First-principles data

Crystal & Space group & Functional & Theoretical bandgap energy [eV] \\
\hline
KTl3Br6 & P21/c, monoclinic & HSE06 & 2.23 \\
TaMoO5 & C2/c, monoclinic & HSE06 & 1.51 \\